DFT results

When YTeO3(NO3) (space group Cmce) is calculated with r2SCAN+rVV10, the cv at 298 K is 0.478 J/(g K). We ran DFT (r2SCAN) on AgPtO2 (space group P2/m) and found that its cv at 298 K is 0.234 J/(g K). When Ba2(BO3)Br (space group P-3m1) is calculated with DFT (r2SCAN), the cv at 298 K is 0.326 J/(g K). When WMoTe2Se2 (space group P3m1) is calculated with r2SCAN+rVV10, the cv at 298 K is 0.202 J/(g K). When Cs4Mn2PdF12 (space group I41/amd) is calculated with r2SCAN+U, the cv at 298 K is 0.427 J/(g K). When BaMg2V2O8 (space group R-3) is calculated with DFT (r2SCAN), the cv at 298 K is 0.572 J/(g K). We ran DFT (r2SCAN) on BaSb2B2O7 (space group R32) and found that its cv at 298 K is 0.389 J/(g K). We ran DFT (r2SCAN) on ZnGeAsP (space group I212121) and found that its cv at 298 K is 0.370 J/(g K). We ran r2SCAN+rVV10 on Ag3NbTe2Se2 (space group Cmm2) and found that its cv at 298 K is 0.231 J/(g K). When ordered In0.5Ga1.5O3 (space group P-1) is calculated with DFT (r2SCAN), the cv at 298 K is 0.443 J/(g K). When CuCrP2S6 (CCPS) (space group P21/c) is calculated with r2SCAN+rVV10, the cv at 298 K is 0.568 J/(g K). When CaAg2Te2 (space group P-3m1) is calculated with r2SCAN+rVV10, the cv at 298 K is 0.239 J/(g K). When CaGaO(BO3) (space group Ccc2) is calculated with DFT (r2SCAN), the cv at 298 K is 0.635 J/(g K). We ran r2SCAN+U on Mg2MnF6 (space group P-31m) and found that its cv at 298 K is 0.852 J/(g K). We ran DFT (r2SCAN) on MgZnO2 (space group Pna21) and found that its cv at 298 K is 0.623 J/(g K). When 14H-silicon carbide is calculated with DFT (r2SCAN), the cv at 298 K is 0.660 J/(g K).